{"formula": "aqueous conversion of [WO2(OH)2(H2O)2] and C3H4O4 into [WO2(C3H3O4)(OH)(H2O)] with elimination of 2 H2O", "case": "ligand, in any protonation state: malonate", "xc": "ωB97M-V/SMD//B3LYP-D4 with 12 explicit outer waters", "remark": "not checked against measurements, and ωB97M-V/SMD's mean absolute error on binding constants is 1.8 log units", "logarithm of the equilibrium constant (log_10 K) at 25 °C": 1.0, "Δ_rG° at 25 °C [kJ/mol]": -5.6}
{"formula": "exchange reaction H4SiO4 + [TeO(OH)5]⁻ ⇌ H2O + [TeO(H3SiO4)(OH)4]⁻ in aq. solution", "case": "ligand, in any protonation state: silicate", "xc": "ωB97M-V/SMD//B3LYP-D4 with 12 explicit outer waters plus a DLPNO-CCSD(T) correction found without them", "remark": "not checked against measurements, and ωB97M-V/SMD's mean absolute error on binding constants is 1.8 log units", "logarithm of the equilibrium constant (log_10 K) at 25 °C": -2.5}
{"formula": "aqueous speciation reaction [WO2(OH)2(H2O)2] + C2H4O2 = [WO2(C2H4O2)(OH)2(H2O)] + H2O", "case": "ligand, in any protonation state: acetate", "xc": "PBE0-D3(BJ)/SMD//B3LYP-D4 with no outer waters", "remark": "not checked against measurements, and ωB97M-V/SMD's mean absolute error on binding constants is 8.1 log units", "logarithm of the equilibrium constant (log_10 K) at 25 °C": 0.6}
{"formula": "the aqueous equilibrium [Ge(OH)4] + C2H5NO2 ⇌ [Ge(C2H4NO2)(OH)3(H2O)]", "case": "ligand, in any protonation state: glycinate", "xc": "ωB97M-V/SMD//B3LYP-D4 with 12 explicit outer waters", "remark": "not checked against measurements, and ωB97M-V/SMD's mean absolute error on binding constants is 1.8 log units", "logarithm of the equilibrium constant (log_10 K) at 25 °C": 1.1, "Δ_rG° at 25 °C [kJ/mol]": -6.1}
{"formula": "exchange reaction HF + [CrO2F2(OH)]⁻ ⇌ H2O + [CrO2F3]⁻ in aq. solution", "xc": "LC-ωPBE-D3(BJ)/SMD//B3LYP-D4 with no outer waters", "remark": "not checked against measurements, and ωB97M-V/SMD's mean absolute error on binding constants is 8.1 log units", "logarithm of the equilibrium constant (log_10 K) at 25 °C": 6.0}
{"formula": "aqueous conversion of [TaO(OH)3(H2O)2] and C4H7NO4 into [Ta(C4H5NO4)(OH)3] with elimination of 3 H2O", "case": "ligand, in any protonation state: iminodiacetate", "xc": "ωB97M-V/SMD//B3LYP-D4 with 12 explicit outer waters plus a DLPNO-CCSD(T) correction found without them", "remark": "not checked against measurements, and ωB97M-V/SMD's mean absolute error on binding constants is 1.8 log units", "logarithm of the equilibrium constant (log_10 K) at 25 °C": 2.1}
{"formula": "aqueous speciation reaction [VO(OH)3] + C2H5NO2 = [VO2(C2H4NO2)(H2O)] + H2O", "case": "ligand, in any protonation state: glycinate", "xc": "PBE0-D3(BJ)/SMD//B3LYP-D4 with no outer waters", "remark": "not checked against measurements, and ωB97M-V/SMD's mean absolute error on binding constants is 8.1 log units", "logarithm of the equilibrium constant (log_10 K) at 25 °C": 0.0}
{"formula": "aqueous conversion of [Ti(OH)4(H2O)2] and C5H8O2 into [Ti(C5H7O2)(OH)3(H2O)] with elimination of 2 H2O", "case": "ligand, in any protonation state: acetylacetonate", "xc": "r2SCAN-D4/SMD//B3LYP-D4 with 12 explicit outer waters", "remark": "not checked against measurements, and ωB97M-V/SMD's mean absolute error on binding constants is 1.8 log units", "logarithm of the equilibrium constant (log_10 K) at 25 °C": 10.4}